Calculated properties

## bixbyite In$_2$O$_3$(111) fluorinated to 10.1 F nm⁻², etch step *InF3 + *O + HF(g) + HF(g) → *InF3-F + *O-H + HF(g) (HF splitting its H-F bond over InF3 and O, with a second HF as the proton's relay), at a site with one In that starts bonded to O at 2.09, O at 2.17, O at 2.29, F at 2.11, F at 2.16 and F at 2.24 Å, 1.78 nm² cell
r2SCAN+rVV10 results
remark: not checked against measurements; a higher saddle may lie on the way; a lower path may exist; a surface atom is also pulled from its site; the saddle covers only a later part of the step; the saddle covers only part of the step; the surface has many forms, and lower ones may exist
reverse barrier (from the adsorbed products): 0.41 eV

## baddeleyite-type hafnia, N atom occupying an O lattice site complexed with a Ca atom occupying a Hf lattice site, charge +2, spin 1/2, on the O site with 3 Hf at a mean 2.08 Å, about C1 symmetry, nucleus: O with 3 Hf at 2.05 to 2.12 Å, 2.59 Å from the atom with the most spin
DD-PBE0 on HSE06 geometries results
isotropic ¹⁷O hyperfine coupling a: -4.43 MHz
axial ¹⁷O hyperfine coupling b (A∥ = a + 2b): -3.82 MHz
quadrupole coupling eQVzz/h of ¹⁷O: -0.98 MHz
net spin on the atom (in its Voronoi cell): 0.021 electrons

## aqueous SiF$_3$-OSiH$_3$ + H$_3$PO$_4$ reaction (Si–O cleavage, SiO$_2$ cluster model), 1 further explicit water, etchant at 1 mol/L, a second alternative to the lowest path found, associative path
ωB97M-V/C-PCM//B3LYP-D4 results
remark: this method missed its lab check
Gibbs energy barrier at 25 °C (largest rise from the reactants or any minimum reached first): 58.6 kJ/mol

## amorphous InGaZnO$_4$ surface with 6.9 OH groups per nm², band of the W-F stretch of F bonded to W (the 2nd highest in wavenumber of 3 such; one mode per cell) at the reacting site before the step O-WF5* + H2O → O-WF4(OH)* + HF (earlier: WF6 binds at O-H and loses F as HF), 1.2 nm² cell
PBEsol results
remark: one small patch, and a learned potential made the glass
mean length of the stretching bonds: 1.904 Å

## intermediate in the aqueous cleavage of the Si-H bond of SiH2(SiH3)-H (a cluster model of silicon) by water (helped by NH3), 3 further explicit waters, etchant at 1 mol/L, associative path; at this point: adduct
B3LYP-D4/C-PCM results
Si-H distance (bond to the leaving group): 1.498 Å
Si-O distance (new bond): 1.948 Å
angle between the new bond and the bond to the leaving group: 88 degrees

## dissociation of adsorbed (CH$_3$)$_3$CNH$_2$ into adsorbed CH$_3$C(CH$_2$)(CH$_3$)NH$_2$ and H on Mo(110) with 1.7 preadsorbed ethylbenzene molecules per nm², 1.75 nm² cell, PhEt: ethylbenzene
harmonic transition-state theory on RPBE//rev-vdW-DF2 results
remark: the layer rearranges into a higher form than its reference, and a lower one may exist; the search may have missed a lower arrangement of the layer; may be too fast, as any rise to the separated fragments isn't counted
log10 of the forward rate constant in s⁻¹ (200 °C): -1.0
log10 of the forward rate constant in s⁻¹ (300 °C): 1.3
log10 of the forward rate constant in s⁻¹ (400 °C): 2.9

## an adatom of F on free-standing monolayer SnSe (puckered)
dielectric-dependent range-separated hybrid r2SCAN results
remark: one charge is never the lowest in HSE06 (negative U); such values missed their lab check
transition level above valence band (+1/0): 0.83 eV
transition level below conduction band (+1/0): 1.36 eV
transition level relative to the vacuum level (+1/0): -4.25 eV
transition level above valence band (0/-1): 0.67 eV
transition level below conduction band (0/-1): 1.52 eV
transition level relative to the vacuum level (0/-1): -4.41 eV

## a Si vacancy near the interface of Si3N4 on Si(001), 2.5 Å into the Si from interface 1, at a site bonded to 4 Si
HSE06 results
remark: one site in one model; the carrier is trapped on other atoms nearby; its rebonding leaves an atom further out short of a bond
net spin moment (charge state -1): 1 μB
shortest distance across the vacancy, Si-Si (charge state -1): 2.45 Å
largest Hirshfeld spin of one atom, on Si (charge state -1): 0.40 μB

## NiCl/Si-covered δ-Ni$_2$Si(100) (b < a < c, Ni-terminated, 15.3 Si/nm²), 1.05 nm² cell
rev-vdW-DF2 results
remark: this method missed its lab check on clean surfaces; a bond is so stretched that an adsorbate may be little more than its pieces
formation energy (against Ni(s), HCl(g) and H2(g)): -1.44 eV
change in adsorption energy from the clean surface (positive if weaker): -0.09 eV

## ZrO$_2$/SiO$_2$ gate stack on Si(001), Si atom (bonded to 1 O at 1.70 Å and 2 Si at 2.42 to 2.43 Å; 0.0 Å from the defect's centre; 0.1 Å into the Si from the Si/SiO2 interface at the channel's lower face) at a Si dangling bond (backed by two Si and one O) (charge -1; 0.1 Å into the Si from the Si/SiO2 interface at the channel's lower face) in a stack
r2SCAN ΔSCF on HSE06 geometries results
remark: atoms' shifts narrowly missed their lab check; one small model of the interface; the frozen core made Si's shifts 12% too large in test molecules
core-level Si 2p binding-energy shift (relative to the same atom without the defect): -1.60 eV

## undoped tetragonal ZrO$_2$ (P42/nmc) with charge-uncompensated vacancies on 1.56% of O sites, clamped to the polar phase's (001) plane at -2% biaxial strain, in its own lowest orientation, Zr32O63 cell
HSE06 on r2SCAN+rVV10 geometries results
remark: not checked against measurements
highest filled level relative to the polar Pca21 film's (aligned at the anions): 0.29 eV
lowest empty level relative to the polar Pca21 film's (aligned at the anions): 0.13 eV

## missing As atom near the Al$_2$O$_3$/In$_{0.5}$Ga$_{0.5}$As(001) interface, As-terminated on the In$_{0.5}$Ga$_{0.5}$As side, 6.8 Å into the In0.5Ga0.5As from interface 1, the upper As-terminated (001) face of In0.5Ga0.5As against Al2O3, at a site bonded to 2 Ga + 2 In
HSE06 results
remark: one site in one model; one charge is only metastable; this method missed its lab check; includes rebonding
mass-weighted displacement ΔQ between the charge states (+3/+1): 18.0 amu^½ Å

## platinum in Fm$\bar{3}$m, bound vacancy–bromine pair, Br next to 12 Pt
r2SCAN results
remark: run without spin, though r2SCAN would give the crystal moments; rough, from a coarse k-mesh
relaxation volume: 6.9 Å³

## gas-phase dissociative electron attachment e⁻ + Hf(NMe2)(OH)3 → Hf(OH)3 + NMe2⁻
CCSD(T)//ωB97X-D3(BJ) results
remark: not checked against measurements
thermochemical threshold energy at 0 K: 3.48 eV

## the reaction Ru(cymene)(chd)* → Ru(cymene)* + chd* on Ru(10-15) precovered with 0.6 cymene per nm², 1.69 nm² cell, chd: 1,3-cyclohexadiene, cymene: p-cymene
r2SCAN+rVV10//rev-vdW-DF2 results
remark: the same calculation in rev-vdW-DF2 missed its lab check on clean surfaces' barriers; an adsorbate's ring lies on the surface, and has nearly left its metal; it may split as it lands; the barrier may be far too high, as the path may not begin at the reactant's lowest pose; the layer rearranges into a higher form than its reference, and a lower one may exist; close to its periodic image, so may depend on the cell's size; the search may have missed a lower arrangement of the layer
activation barrier from the adsorbed reactant: 0.99 eV

## amorphous Ga$_2$O$_3$ network, reaction Ga-O + HF → Ga-F + H-O of one molecule with one Ga-O bond, at one 1.78 Å bond picked for a low product, with the attacked Ga bonded to 4 O, and the leaving O to 2 Ga at an angle of 140° to the bond
PBE0-D3(BJ) on r2SCAN+rVV10 geometries results
remark: a learned potential made the glass
calculated gap of the cell at Γ (before the molecule comes): 4.38 eV

## Si$_3$N$_4$ on the polar planes of Al$_{0.25}$Ga$_{0.75}$N, N atom (bonded to 2 Si at 1.70 to 1.73 Å and 1 Ga at 1.86 Å; 2.9 Å from the defect's centre; 1.1 Å into the amorphous Si3N4 from the interface at the metal face (0001) of Al0.25Ga0.75N) at an N dangling bond (backed by two Si and one Al) with Se in place of the N (charge 0; 1.4 Å into the amorphous Si3N4 from the interface at the metal face (0001) of Al0.25Ga0.75N) in a stack
HSE06 ΔSCF results
remark: atoms' shifts narrowly missed their lab check; one small model of the interface
core-level N 1s binding-energy shift (relative to the same atom without the defect): -0.15 eV

## In-Zn-O in the amorphous phase (In:Zn at. ratio 1:3), In atom (with a share of the trapped electrons; neighbours O at 2.15, 2.15, 2.23 and 2.34 Å; nearest metal Zn at 2.70 Å; 2.08 Å from the defect) at an O vacancy (charge 0; the missing O was bonded to 2 In and 1 Zn; nearest metals Zn at 1.2 Å, In at 1.9 Å, In at 2.1 Å, Zn at 3.2 Å and Zn at 3.4 Å)
HSE06 on r2SCAN geometries results
remark: such values missed their lab check, which had only other elements; a learned potential made the glass
quadrupole coupling C_Q of ¹¹⁵In: -226 MHz
field-gradient asymmetry η: 0.29

## α-cristobalite SiO2(101) with 4.9 single silanols per nm², band of the bend of SH bonded to Hf (one mode per cell) at the reacting site after the step O-HfI3* + H2S → O-HfI2(SH)* + HI (earlier: HfI4 binds at O-H and loses I as HI), 1.6 nm² cell
PBEsol results
remark: not checked against measurements; the product may have lower forms; rough, from few k-points
infrared intensity (per cell, summed over both in-plane directions): 23 km/mol

## protonolysis reaction ScBr$_3$ + CH$_3$C(O)OH → Sc(CH$_3$C(O)O)Br$_2$ + HBr in the gas phase
PBE0-D3(BJ)//ωB97X-D3(BJ) results
remark: the same calculation in ωB97M-V missed its lab check on transition metals' reaction enthalpies
reaction enthalpy at 298 K: -63.7 kJ/mol

## Ga-Zn-O in the amorphous phase (Ga:Zn at. ratio 1:5), O atom (neighbours Ga at 1.83 Å (which has 4 O), Zn at 1.91 Å (4 O), Zn at 1.94 Å (4 O)), defect-free, quenched sample 5, 1 eV broadening, energy scale calibrated to ZnO's measured peak
r2SCAN with a full core hole results
remark: not checked against measurements; a learned potential made the glass
peak cross-section of the O K-edge absorption (1st of 3 peaks): 0.80 Mb
peak cross-section of the O K-edge absorption (2nd of 3 peaks): 1.00 Mb
peak cross-section of the O K-edge absorption (3rd of 3 peaks): 0.52 Mb

## diffusion of the pair of substitutional C and a vacancy on Si sites along the (011) twin boundary in MnP-type NiSi
PBEsol results
remark: not checked against measurements
migration barrier (along [100]): 1.68 eV
migration barrier (along [01-1]): 1.38 eV
migration barrier in the easiest direction minus the bulk's: 0.47 eV
migration barrier in the easiest direction minus the bulk's, plus the segregation energy: -0.29 eV

## α-quartz germania in P3$_1$21, Hf atom occupying a Ge lattice site, net spin 1 μB at charge +1 and 0 μB at charge 0
DD-r2SCAN results
remark: the carrier changes its orbital on the way; from an extrapolated curve; such barriers missed their lab check, and real ones can be far lower
classical capture barrier from the configuration-coordinate curves (hole capture at charge 0): 0.00 eV

## monolayer WSe$_2$, one impact of a neutral 35 eV Ar atom, incident along the normal, aimed at a point 0.1 Å from the middle of the widest gap between the top atoms, on a line that passes 1.81 Å from Se at the top and 1.94 Å from Se at the top, slab at 0 K
RPBE molecular dynamics results
remark: not checked against measurements; one trajectory, not a mean
number of the slab's bonds left broken: 0.00